PBEsol gives rhombohedral Pb3Ge2S3Se2 in R3m (remark: doubtful: the cell is unstable against strain in DFT) a second-order elastic constant C11 of 87.10 GPa, a second-order elastic constant C12 of 38.66 GPa, a second-order elastic constant C13 of 37.53 GPa, a second-order elastic constant C33 of 73.50 GPa and a second-order elastic constant C44 of -5.99 GPa.

r²SCAN gives alpha-La2W2O9 a calculated smallest valence-to-conduction band gap at the same k-point of 3.449 eV.

HSEsol predicts that trigonal Ga3N2As in P3m1 (+2% biaxial strain in the (10-10) plane) has a calculated energy band gap of 0.00 eV.

PET-OMAD-S (machine-learned potential) predicts that CsScTe2 in Ama2 (remark: without LO-TO splitting) has a highest-frequency Γ mode without LO–TO splitting of 313 cm-1.

rev-vdW-DF2 gives orthorhombic RbAu2PSe4 in I222 (remark: without LO-TO splitting) a highest-frequency Γ mode without LO–TO splitting of 387 cm-1.

r²SCAN predicts that cubic Sr2RuInO6 in Fm-3m (on the lattice of Sr2RuAlO6) has a lowest ω_opt(Γ) (< 0 if imaginary) of -215.7 cm-1.

When SiC (phase not stated) is measured, the density is 3.2 g/cm³ (fiber). PBEsol predicts that orthorhombic SiC in I212121 has an a of 4.322 angstrom, a unit-cell parameter b of 4.487 angstrom, a length of lattice vector c of 8.941 angstrom, a density of 3.072 g/cm^3 and a mean nearest-neighbour distance of 1.785 angstrom.

DD-r2SCANH gives trigonal CdBe7S5Se3 in P3m1 (+1.5% biaxial strain in the (0001) plane) a calculated energy band gap of 3.61 eV.

PBEsol predicts that tetragonal ZrWGe2Si2 in P4mm (remark: without LO-TO splitting) has a highest-frequency Γ mode without LO–TO splitting of 356 cm-1.

PET-OMat-S+D3(BJ) (machine-learned potential) gives rhombohedral Ba2LaRuO6 in R-3 (+2% uniaxial strain along [0001]) (remark: not the ground state) a strain energy of 1.807 meV atom⁻¹ and a σ_uniaxial (tensile > 0) of 1.706 GPa.

PET-OMAD-S (machine-learned potential) gives rhombohedral ordered In0.6Ga0.4P0.4Sb0.6 in R3m (remark: without LO-TO splitting) a highest-frequency Γ mode without LO–TO splitting of 310 cm-1.

PET-OMAD-S (machine-learned potential) gives monoclinic Sc2TeS2 in Cc an E_f of -1.65 eV atom⁻¹.

vdW-DF-cx predicts that Sc2HfInC in P4/mmm (+0.5% uniaxial strain along [110]) has an average volume per atom of 18.3 Å^3/atom.

BEEF-vdW predicts that orthorhombic LaRh2Pt3 in Cmmm has a mean density of states in a window of roughly ±0.2 eV centred on EF of 0.780 states/eV per atom.

HSE06 gives orthorhombic In5AsP2SO2 in Pmm2 a calculated energy band gap of 0.24 eV.

HSE06 predicts that monoclinic SnFe2I6 in C2/m has a net magnetic moment μ of 0.89 μB/atom.